Calculated properties

Calculations on the fragmentation of surface-bound SiI3N(C(CH3)(NCH(CH3)2))(CH(CH3)2) into the adsorbates N,N'-diisopropylacetamidinate and SiI3 on the cobalt/silicon-terminated (100) face of CoSi (iPr-amd: N,N'-diisopropylacetamidinate) with rev-vdW-DF2 (remark: not checked against measurements; an adsorbate has partly split; a lower, chelated state may have been missed) yield an energy of reaction with all species adsorbed separately of -1.60 eV.

Calculations on the reaction Ir(C2H4)(Cp)* → Ir(C2H4)* + (Cp)* on Al/Ir-terminated IrAl(110) with RPBE//rev-vdW-DF2 (remark: this method puts whole depositions too far uphill) yield an energy of reaction with all species adsorbed separately of -0.15 eV.

With r2SCAN+rVV10, we obtain for the reaction Mo(CO)6 → Mo(CO)5* + CO* at a full inhibitor layer of pyrrole (bound by pyrrole → C4H4N* + ½ H2; 4.7 per nm²) on pristine W(110) (surface cell area 1.48 nm²) (remark: not checked against measurements; the inhibitors move aside, over an unknown barrier) a reaction energy before product desorption, relative to the separated reactants of -0.75 eV.

With HSE06-D3(BJ)//r2SCAN+rVV10, we obtain for the reaction GeH4(g) → GeH3* + H* (dissociative adsorption; GeH3 goes to the Ge atom and H to the Si atom) at neighbouring atoms of two dimers in one row (bare Si and bare Ge) on clean Si(001)-2×1 (2.36 nm² cell) (remark: not checked against measurements; a state with two lone dangling bonds may have a lower, spin-polarized form) an overall reaction energy, from the separated reactants to the product of -1.96 eV.

Calculations on the reaction of adsorbed H2O with adsorbed O to give 2 adsorbed OH on Ru(10-11) with RPBE//rev-vdW-DF2 (remark: not checked against measurements) yield an energy of reaction with all species adsorbed separately of 0.07 eV.

Calculations on the surface step SiClF(ads) → SiF(ads) + Cl(ads) on CsCl-structured RuSi(110) with mixed Ru/Si termination with rev-vdW-DF2 (remark: not checked against measurements) yield an energy of reaction with all species adsorbed separately of 0.48 eV.

With HSE06-D3(BJ)//r2SCAN+rVV10 with a ωB97M-V cluster correction, we obtain for the etch step (*Si)2(*SiCl)SiCl + Br2(g) → (*Si)2SiBrCl + *SiBrCl (Br2 breaking the Si-Si dimer bond) on Cl/Si(100)-(2×1) with Cl-Si-Si-Cl dimers (cell area 1.18 nm²) (remark: not checked against measurements; a ligand bridges two atoms, which the equation doesn't show) an energy of the product state with respect to the non-interacting reactants of -0.67 eV.

With HSE06-D3(BJ)//r2SCAN+rVV10 with a ωB97M-V cluster correction, we obtain for the reaction O-SiH2(NEt2)* + NH2 → O-SiH(NEt2)* + NH3 (hydrogen abstraction by a radical; following O-H* + SiH2(NEt2)2 → O-SiH2(NEt2)* + HNEt2; the grafted Si is bonded to one O of the surface) on α-cristobalite SiO2(101) with a single-silanol surface concentration of 4.9 × 10¹⁴ cm⁻² (cell area 1.63 nm²) (remark: not checked against measurements) an E(separated products) − E(separated reactants) of -0.70 eV, a relative energy of the adsorbed product state before desorption (separated reactants = 0) of -1.23 eV and a ΔE_des (gaseous product) of 0.53 eV.

Calculations on dissociation of adsorbed SiCl3F into SiCl2F* and Cl* on Si-terminated TaSi2(10-12) with rev-vdW-DF2 (remark: not checked against measurements) yield an energy of reaction with all species adsorbed separately of -0.97 eV.

With r2SCAN+rVV10, we obtain for the reaction O-H* + Hf(OtBu)4 → O-Hf(OtBu)3* + tBuOH (Hf(OtBu)4 = tetrakis(tert-butoxo)hafnium) at a full inhibitor layer of aniline (bound by aniline + OH* → C6H6N* + H2O; 4.2 per nm²), less one molecule per cell, on a-HfO2 (6.7 OH/nm²) (surface cell area 1.19 nm²) (remark: not checked against measurements; a surface atom is drawn up, over an unknown barrier; one patch of a glass that a learned potential made) a reaction energy before product desorption, relative to the separated reactants of 0.18 eV and a ΔE, separated reactants → separated products of 0.84 eV.

Calculations on the reaction cyclo[CH(SiCl)CHCHCHCH]* → (Cp)* + SiCl* on Si/Ti-terminated C54-TiSi2(131) (axes a < b < c) with r2SCAN+rVV10//rev-vdW-DF2 (remark: not checked against measurements) yield an energy of reaction with all species adsorbed separately of -1.09 eV.

Calculations on CH3CHCH2* → CH3CHCH* + H* on Co/Si-terminated CoSi2(110) with r2SCAN+rVV10//rev-vdW-DF2 (remark: not checked against measurements) yield an energy of reaction with all species adsorbed separately of 0.05 eV.

Calculations on the reaction Ni(tmeda)Cl* → Ni(tmeda)* + Cl* on Si-terminated NiSi2(111) (tmeda: tetramethylethylenediamine) with optB88-vdW//rev-vdW-DF2 (remark: this method puts whole depositions too far uphill) yield an energy of reaction with all species adsorbed separately of -0.39 eV.

With rev-vdW-DF2, we obtain for the decomposition of surface-bound SiHF2 to surface-bound SiHF and fluorine adatom on Ir(211) (remark: not checked against measurements) an energy of reaction with all species adsorbed separately of 0.33 eV.

With rev-vdW-DF2, we obtain for the decomposition of surface-bound CH3NC(CH3)O to surface-bound CH3C(O)NCH2 and hydrogen adatom on Ni(111) (remark: not checked against measurements) an energy of reaction with all species adsorbed separately of -0.05 eV.

With r2SCAN+rVV10//rev-vdW-DF2, we obtain for the reaction Mo((CH3)3CN)* → Mo(CH3C(CH2)(CH3)N)* + H* on Mo/N-terminated β-Mo2N(001) (remark: this method puts whole depositions too far uphill; the program warned about an electronic state) an energy of reaction with all species adsorbed separately of 0.05 eV.

Calculations on the etch step *TiF2 + *O + HF(g) + HF(g) → *TiF2-F + *O-H + HF(g) (HF splitting its H-F bond over TiF2 and O, with a second HF as the proton's relay) on fluorinated rutile TiO2(110) (5.2 terminal F/nm², 5.2 bridging F/nm²) (Ti–O = 1.86/1.90/1.90/2.02 Å and Ti–F = 1.97/1.97 Å for one Ti of the site before the step, 1.15 nm² supercell) with rev-vdW-DF2//r2SCAN+rVV10 (remark: not checked against measurements; other bonds change too; sensitive to the slab's thickness; the surface is metastable, as it has a lower form) yield a reaction energy from the separated reactants to the separated products, at the best site found of -1.06 eV.

Calculations on the reaction CH3* + H* → CH4(g) (recombinative desorption) at two neighbouring top atoms (Si-CH3 and Si-H) on (0001) surface of 4H-SiC with H adsorbed on the remaining sites (cell area 0.98 nm²) with HSE06-D3(BJ)//r2SCAN+rVV10 (remark: not checked against measurements) yield a reaction energy to the separated products of 3.19 eV and a reaction energy (to the adsorbed products, before desorption) of 3.38 eV.

Calculations on the reaction Ta((CH3)3CNH)(NH3)* → Ta((CH3)3CNH2)(NH2)* on N-terminated ε-TaN(10-11) with optB88-vdW//rev-vdW-DF2 (remark: this method puts whole depositions too far uphill) yield an energy of reaction with all species adsorbed separately of -0.07 eV.

Calculations on H transfer from adsorbed CH3OH to adsorbed acac, giving Hacac* + CH3O*, on Co(0001) (Hacac: acetylacetone (enol), acac: acetylacetonate) with RPBE//rev-vdW-DF2 (remark: not checked against measurements) yield an energy of reaction with all species adsorbed separately of 0.08 eV.

Calculations on the reaction imidazole → N2C3H3* + H* (by N-H scission, opening one of the surface's Si-N bonds) on non-crystalline Si3N4 with 4.3 surface NH2 and 4.3 surface NH per square nanometer (surface cell area 1.16 nm²) with HSE06-D3(BJ)//r2SCAN+rVV10 (remark: not checked against measurements; its edge-sharing tetrahedra may be unusually reactive; one patch of a glass that a learned potential made; the slab has a lower form) yield a reaction energy from the separated reactants to the adsorbed products, with the surface annealed of -0.77 eV.

Calculations on the reaction O-H* + Ru(chd)(CO)3 → O-Ru(CO)3(chd·H)* (Ru(chd)(CO)3 = tricarbonyl(1,3-cyclohexadiene)ruthenium) on a-MoO3 with 4.1 OH/nm² (Mo native oxide model) (surface cell area 1.46 nm²) with optB88-vdW//r2SCAN+rVV10 (remark: not checked against measurements; one patch of a glass that a learned potential made) yield a reaction energy before product desorption, relative to the separated reactants of -1.22 eV.

Calculations on the reaction In(CH3)2* → InCH3* + CH3* (decomposition of an adsorbed fragment; the group's CH3 moves to a surface Ga atom that is three or more bonds from its site, and its In atom bonds to a surface N atom that is two bonds from its site) at two bonded surface atoms (Ga-H and N-In(CH3)2) on otherwise clean GaN(10-10) surface (1.32 nm² supercell) with RPBE//r2SCAN+rVV10 (remark: not checked against measurements; the surface rearranged as it relaxed) yield a reaction energy (ΔE_rxn) of -0.28 eV and a ΔE_r (product at best site found) of -0.75 eV.

With rev-vdW-DF2//r2SCAN+rVV10, we obtain for the reaction H* + H* → H2(g) (recombinative desorption) at the two atoms of one dimer (Si-H and Si-H) on hydrogen-terminated Si(001)-2×1 surface with one gallium atom just beneath the reaction site (2.36 nm² supercell) (remark: not checked against measurements) a reaction energy to the separated products of 1.36 eV, a reaction energy to the adsorbed products, before desorption of 1.32 eV and an energy required to desorb the gaseous product of 0.05 eV.

Calculations on the decomposition of surface-bound CH3CC to surface-bound CH2CC and hydrogen adatom on Cu(111) with r2SCAN+rVV10//rev-vdW-DF2 (remark: not checked against measurements) yield an energy of reaction with all species adsorbed separately of 0.45 eV.

Calculations on the reaction Al(C2H5)(Cp)* → Al(Cp)* + C2H5* on Al-terminated γ-TiAl(110) with optB88-vdW//rev-vdW-DF2 (remark: this method puts whole depositions too far uphill) yield an energy of reaction with all species adsorbed separately of -0.01 eV.

With ωB97M-V//r2SCAN+rVV10, we obtain for the reaction O-H* + O-SiH2Cl* → (O)2SiH2* + HCl (later ligand exchange; following O-H* + SiH2Cl2 → O-SiH2Cl* + HCl; the grafted Si is bonded to one O of the surface) on hydroxylated α-Al2O3(0001), with 15.3 bridging OH per nm² (1.37 nm² cell) (remark: not checked against measurements) a reaction energy to the separated products of 0.77 eV, a reaction energy to the adsorbed products, before desorption of 0.44 eV and an energy required to desorb the gaseous product of 0.33 eV.

With r2SCAN+rVV10//rev-vdW-DF2, we obtain for the conversion of AlCl* + H* to Al* + HCl* over the molybdenum (321) surface (remark: this method puts whole depositions too far uphill) an energy of reaction with all species adsorbed separately of 2.51 eV.

Calculations on NH3* + I* → NH2* + HI* on Si-terminated tetragonal MoSi2(112) with r2SCAN+rVV10//rev-vdW-DF2 (remark: not checked against measurements) yield an energy of reaction with all species adsorbed separately of 1.34 eV.

With r2SCAN+rVV10//rev-vdW-DF2, we obtain for the reaction P(CH3)2* → PCH3* + CH3* on Al-terminated θ-CuAl2(001) (remark: not checked against measurements) an energy of reaction with all species adsorbed separately of -0.48 eV.

Calculations on dissociation of adsorbed CH3CH2C into CH3CHC* and H* on Al-terminated RuAl(100) with optB88-vdW//rev-vdW-DF2 (remark: not checked against measurements) yield an energy of reaction with all species adsorbed separately of 0.06 eV.

Calculations on the reaction Ti(CH3NCH2)(N(CH3)2)Cl2* → Ti(N(CH3)2)Cl2* + CH3NCH2* on N/Ti-terminated TiN(100) with optB88-vdW//rev-vdW-DF2 (remark: this method puts whole depositions too far uphill) yield an energy of reaction with all species adsorbed separately of 1.05 eV.